Simulation summary

the reaction CH2C(O)CHC(C)O* → CH2C(O)CHCC* + O* on Co(0001) by rev-vdW-DF2 → C-O distance in the transition state (breaking bond) 1.89 Å, magnitude of the transition state's imaginary frequency (rigid slab) 430 cm-1, net Bader charge on the adsorbate in the transition state -2.03 e, zero-point correction to the forward barrier -0.08 eV